I6InK3O18 (P-1) by DFT-r2SCAN → ⟨q_Bader⟩(K) 0.88 e, ⟨q_Bader⟩(In) 2.09 e, ⟨q_Bader⟩(I) 2.70 e, ⟨q_Bader⟩(O) -1.16 e